Simulation summary

r2SCAN+U shifted to the HSE06 gap predicts that K2Co2PtO6 (C2/m) has a refractive index at 589 nm (perpendicular to the ab plane) of 2.01, a refractive index at 589 nm (along b) of 2.33 and a refractive index at 589 nm (along a) of 2.33.
r2SCAN+rVV10 shifted to the HSE06 gap predicts that LiAcNI (R3m) has a refractive index at 589 nm (across c) of 2.50 and a refractive index at 589 nm (along c) of 2.24.
r2SCAN+rVV10 shifted to the HSE06 gap predicts that C13H10Cl2N2PtS (P-1) has a refractive index at 589 nm (at 23° from a) of 1.72, a refractive index at 589 nm (at 27° from b) of 2.33 and a refractive index at 589 nm (at 42° from c) of 3.00.
r2SCAN+rVV10 shifted to the HSE06 gap gives MgI2 (R-3m) a refractive index at 589 nm (across c) of 2.12 and a refractive index at 589 nm (along c) of 2.08.
r2SCAN shifted to the HSE06 gap gives Sr2PdH4 (Pnma) a refractive index at 589 nm (along a) of 2.58, a refractive index at 589 nm (along b) of 2.66 and a refractive index at 589 nm (along c) of 2.58.
r2SCAN+rVV10 shifted to the HSE06 gap predicts that C7H3BrFNO3 (P2_1) has a refractive index at 589 nm (at 42° from a) of 1.69, a refractive index at 589 nm (along b) of 1.91 and a refractive index at 589 nm (at 35° from c) of 2.13.
r2SCAN+rVV10 shifted to the HSE06 gap gives Ba2ZrSe2S2 (I4/mmm) a refractive index at 589 nm (across c) of 3.17 and a refractive index at 589 nm (along c) of 3.20.
r2SCAN+rVV10 shifted to the HSE06 gap gives Sb2O2BrCl (P4mm) a refractive index at 589 nm (across c) of 2.75 and a refractive index at 589 nm (along c) of 2.43.
r2SCAN+rVV10 shifted to the HSE06 gap predicts that C20H18I4N4O2 (P-1) has a refractive index at 589 nm (at 14° from a) of 0.23, a refractive index at 589 nm (at 24° from b) of 1.66 and a refractive index at 589 nm (at 35° from c) of 2.13.
r2SCAN shifted to the HSE06 gap predicts that Ca5Al2P6 (Pbam) has a refractive index at 589 nm (along a) of 3.17, a refractive index at 589 nm (along b) of 3.61 and a refractive index at 589 nm (along c) of 3.11.
r2SCAN+rVV10 shifted to the HSE06 gap predicts that C12H11N3O3 (P-1) has a refractive index at 589 nm (at 46° from a) of 1.60, a refractive index at 589 nm (at 33° from c) of 1.87 and a refractive index at 589 nm (at 32° from b) of 2.20.
r2SCAN+rVV10 shifted to the HSE06 gap gives Ca2ZnSbAs (P21/m) a refractive index at 589 nm (at 5° from c) of 3.79, a refractive index at 589 nm (nearly perpendicular to the bc plane) of 4.29 and a refractive index at 589 nm (along b) of 4.54.
r2SCAN+rVV10 shifted to the HSE06 gap predicts that Rb4Ag2BiSb (Amm2) has a refractive index at 589 nm (along a) of 3.77, a refractive index at 589 nm (along b) of 3.11 and a refractive index at 589 nm (along c) of 4.11.
r2SCAN+U shifted to the HSE06 gap predicts that BaZnTiF7 (P2_1/c) has a refractive index at 589 nm (at 24° from a) of 1.55, a refractive index at 589 nm (along b) of 1.56 and a refractive index at 589 nm (at 27° from c) of 1.58.
r2SCAN shifted to the HSE06 gap predicts that RbSrGaF6 (P312) has a refractive index at 589 nm (across c) of 1.39 and a refractive index at 589 nm (along c) of 1.37.
r2SCAN shifted to the HSE06 gap predicts that TlBa2BiO6 (C2/m) has a refractive index at 589 nm (along b) of 2.33, a refractive index at 589 nm (at 46° from a) of 2.38 and a refractive index at 589 nm (at 10° from c) of 2.41.